Q: What does r²SCAN+rVV10 give for the band of the symmetric Si-H stretch of SiH2 bonded to Ge and Si (one mode per cell) at the reacting site before the step SiH2* → SiH* + H* (bridging neighbouring atoms of two dimers in one row (Si and Ge)) on otherwise clean Si(001)-2×1 (2.4 nm² cell)?
A: The harmonic wavenumber is 2155 cm-1, the anharmonic wavenumber (Morse estimate) is 2074 cm-1 and the harmonic wavenumber with D in place of H is 1542 cm-1.

Task: estimate the rev-vdW-DF2 result for the band of the O-H stretch of hydrogen-bonded OH bonded to Si (one mode per cell) at the reacting site after the step O-HfCl3* + N2H4 → O-HfCl2(NHNH2)* + HCl (earlier: HfCl4 binds at O-H and loses Cl as HCl) on α-cristobalite SiO2(101) with 4.9 single silanols per nm² (1.6 nm² cell) (remark: such values missed their lab check in r2SCAN+rVV10; the product may have lower forms).
Answer: harmonic wavenumber 3137 cm-1